Calculated properties

Q: What does r2SCAN give for Cu₃O₁₂Os₄ in #204?
A: The magnetic moment enhancement for a volume increase of 1% is 1.86 %.